First-principles data

A neutral Ag-on-Pb antisite in Ag5Pb2O6 (P-31m) (26-atom cell, from the pure elements) was studied in DFT (PBE), where its formation enthalpy equals 2.95 eV.
Neutral antisite indium on the aluminum sublattice (In_Al) in tetragonal InGaAl2Sb4 (I-42m) (32 atoms per supercell, pure elements as reference) was studied in PET-MAD-S 1.6 (machine-learned potential), where its formation enthalpy equals 0.09 eV.